DFT results

Ti3TaC2N2 (R-3m), neutral Ti vacancy (next to 6 N), 32-atom cell | r2SCAN | density of electronic states g(E) within roughly 0.4 eV on either side of the Fermi level: 0.277 states/eV per atom
tetragonal InPt2SrZn (I-4m2) | PBEsol | density of electronic states g(E) within roughly 0.4 eV on either side of the Fermi level: 0.429 states/eV per atom
CaCu2As2 (P-3m1) | PBEsol | density of electronic states g(E) within roughly 0.4 eV on either side of the Fermi level: 0.627 states/eV per atom
trigonal CN4Nb3V2 (P3m1), neutral Nb monovacancy (site 3 of 3), 40-atom cell | r2SCAN | density of electronic states g(E) within roughly 0.4 eV on either side of the Fermi level: 0.334 states/eV per atom
rhombohedral Al7Ti6 (R-3m) | TM | density of electronic states g(E) within roughly 0.4 eV on either side of the Fermi level: 0.635 states/eV per atom
cubic AlNb6Pt (Pm-3), neutral Pt on the Nb site, 32-atom cell | HSE06 | density of electronic states g(E) within roughly 0.4 eV on either side of the Fermi level: 0.844 states/eV per atom
tetragonal Ag5Pd4 (I4/mmm), Mg substitutional on Ag (next to 6 Ag and 6 Pd), 1 in 15 | PBEsol (remark: doubtful) | density of electronic states g(E) within roughly 0.4 eV on either side of the Fermi level: 0.516 states/eV per atom
cubic Al7Rh8Sb (Fd-3m), far pair | vdW-DF-cx | density of electronic states g(E) within roughly 0.4 eV on either side of the Fermi level: 0.542 states/eV per atom
orthorhombic Ge4IrLa2Ni3 (Cmm2), In substitutional on Ge (next to 2 Ir and 2 Ni), 1 in 12 | optB88-vdW | density of electronic states g(E) within roughly 0.4 eV on either side of the Fermi level: 0.701 states/eV per atom
CeAl2Ge2 (P-3m1) | r2SCAN | density of electronic states g(E) within roughly 0.4 eV on either side of the Fermi level: 0.842 states/eV per atom | spin polarisation in the vicinity of the Fermi level: 65.54 % | largest single-site spin moment (m_max): 1.077 Bohr magnetons
orthorhombic CaO4Ti2 (Cmcm), Hf substitutional on Ca, 1 in 6 | OFR2 | density of electronic states g(E) within roughly 0.4 eV on either side of the Fermi level: 0.464 states/eV per atom
trigonal C5Nb2Si3 (P3m1), B substitutional on C (site 3 of 5), 1 in 20 | r2SCAN | density of electronic states g(E) within roughly 0.4 eV on either side of the Fermi level: 0.319 states/eV per atom